Simulation summary

monoclinic CoGe (No. 12) was studied in RPBE (remark: not checked against measurements), where its Sharvin conductance per unit area through the (001) plane equals 0.422 ×10¹⁵ S/m², its Sharvin conductance per unit area through the (100) plane equals 0.335 ×10¹⁵ S/m², its Sharvin conductance per unit area through the (010) plane equals 0.910 ×10¹⁵ S/m², its Sharvin conductance per unit area through the (110) plane equals 0.873 ×10¹⁵ S/m², its Sharvin conductance per unit area through the (101) plane equals 0.404 ×10¹⁵ S/m² and its Sharvin conductance per unit area through the (011) plane equals 0.804 ×10¹⁵ S/m².
an intermediate of the gas-phase protolysis Ti(N(CH3)2)3Cp + HCOOH → Ti(N(CH3)2)2(HCOO)Cp + HN(CH3)2 (2S + 1 = 1, sole reacting bonds: old Ti-N, new H-N) was studied in r²SCAN-D4//ωB97X-D3(BJ) (remark: not checked against measurements), where its enthalpy relative to the separated reactants at 298 K equals -58.7 kJ mol⁻¹.